First-principles data

compound; system; method; remark; ground-state Bader charge of O [e]; q_Bader(O) with the core hole (hole charge included) [e]; Bader electrons gained by the adsorbate upon core-hole creation (overestimates the charge transfer)
low-cristobalite SiO2 (101) facet terminated by single silanols at 4.9/nm²; "O atom (in C8H21HfN2O; bonded to H and Hf; accepting an H bond from O) of the adsorbed product of the step O-Hf(NEt2)3* + H2O → O-Hf(NEt2)2(OH)* + HNEt2 (earlier: Hf(NEt2)4 binds at O-H and loses NEt2 as HNEt2), coverage 0.61 per nm²"; r2SCAN on r2SCAN+rVV10 geometries; the product may have lower forms; -1.31; -0.94; 0.13